According to rev-vdW-DF2, Cs2Ag2ZnHgSe4 (space group C222, #21) (remark: doubtful: the gap is so narrow that the bands may be inverted) has a hole effective mass (harmonic mean over directions) of 0.321 m_e. According to DFT (LDA), Al2NP (space group P3m1, #156) has an atomic volume of 15 A^3/atom. At the DFT-HSE06 level, La2Sc2AlN5 (space group R3m, #160) shows an atomic volume of 13 A^3/atom. According to DFT-r2SCAN, Cu2Al2SeSTe2 (space group C2) (+1.5% uniaxial strain along [010]) (remark: doubtful) has an average electronic part of the relative permittivity of 7.607 and a directionally averaged long-wavelength refractive index of 2.758. According to DFT-r2SCAN, Mg3Sc2O6 (space group R3m) has a lowest zone-center optical phonon frequency (negative if imaginary) of 83.16 1/cm, an average electronic part of the relative permittivity of 3.408, a directionally averaged long-wavelength refractive index of 1.846 and a double refraction (ne − no) of -0.062. According to DFT-r2SCAN, Ga2AlP2As (space group P3m1, #156) ((0001) plane strained biaxially by +3.6%) has a cell length a of 4.049 Å, a lattice parameter c of 9.432 Å, a density of 3.761 g cm⁻³, an average distance from each atom to its closest neighbor of 2.394 Å, a d_min(Al–first shell) of 2.365 Å and a maximum first-shell bond length around aluminum of 2.469 Å. According to PET-MAD-S 1.6 (machine-learned potential), Fr2BaSrF6 (space group Fm-3m) (+2% biaxial strain in the (111) plane) (remark: without LO-TO splitting) has a highest-frequency Γ mode without LO–TO splitting of 405 1/cm. According to DFT-PBEsol, GaAlNP (space group P3m1, #156) (remark: without LO-TO splitting) has a highest-frequency Γ mode without LO–TO splitting of 705 1/cm. At the DFT-HSE06 level, AgLaRu2Ge2 (space group P4mm) shows a DOS near EF (about ±0.2 eV) of 0.201 states/eV per atom. At the WC level, Cu2Sn (space group Fm-3m, #225) shows a lowest zone-center optical phonon frequency (negative if imaginary) of 129.8 1/cm. According to DFT-PBEsol, ScCuSe2 (space group C2/m, #12) has a bulk modulus of 63 GPa. At the DFT-PBEsol level, WC-type MoN (space group P-6m2) (+2.4% shear strain between [11-20] and [0001]) shows a lowest zone-center optical phonon frequency (negative if imaginary) of 475.4 1/cm.